{"compound": "the reaction Ru(acac)2(CO)2* → Ru(CH3C(O)CHC(CH2)O)(acac)(CO)2* + H* on Ru(0001) precovered with 5.0 O per nm²", "system": "1.59 nm² cell, acac: acetylacetonate", "method": "RPBE//rev-vdW-DF2", "remark": "any barrier to entering the layer is left out", "apparent activation barrier, referenced to the gas-phase reactant [eV]": 1.23}
{"compound": "fluorine-passivated Si(100)-2×1 surface with one fluorine atom on each dimer atom", "system": "etch step (*Si)2(*SiF)SiF + F2(g) → (*Si)(*SiF)SiF2 + *SiF (F2 breaking the Si-Si back bond; biaxially strained by -2%), 1.14 nm² slab model", "method": "r2SCAN+rVV10", "ZPE(adsorbed reactant state) − ZPE(separated reactants) [eV]": 0.02, "zero-point term in the energy of reaction, referenced to the separated reactants [eV]": 0.08}